Simulation summary

TlCuZn12S14(-111) (P1, triclinic)
functional: r²SCAN
remark: may be polar
E_surf: 0.62 J m-2

GeSbTe3 (R3m)
functional: r2SCAN+rVV10
magnetic moment per atom: 0.00 μB per atom

gadolinium(II) oxide(0001) (P3m1, trigonal)
functional: r2SCAN+rVV10
E_surf: 0.91 J m-2

GdBi7In8S24 (Cm), (100) surface
functional: r²SCAN
E_surf: 0.23 J m-2

ScZrFe4(111) (F-43m, cubic)
functional: r²SCAN
E_surf: 2.26 J m-2

AlZr3Ti5WO20 (P1, triclinic)
functional: r²SCAN
volume per atom: 10.5 Å³/atom

Zn2Ga2S5(301) (C2, monoclinic)
functional: r²SCAN
E_surf: 0.48 J m-2

RhBi3 (Pnma, orthorhombic)
functional: r²SCAN
volume per atom: 27.7 Å³/atom

ScAg3Hg2(11-20) (P-62m, hexagonal)
functional: r²SCAN
E_surf: 0.99 J m-2

MnFeAl3Si(113) (Amm2, orthorhombic)
functional: r²SCAN
remark: may be polar
E_surf: 1.93 J m-2

Sr4La2Bi2Mg3NiTa4O24 (P-1, triclinic)
functional: HSE06, on the structure from r2SCAN, of the electrons alone, at long wavelengths
refractive index: 2.062
birefringence Δn: 0.058

NaNi2O4 (P21/m, monoclinic)
functional: r2SCAN+U
shear modulus μ: 31 GPa
modulus of elasticity in tension: 82 GPa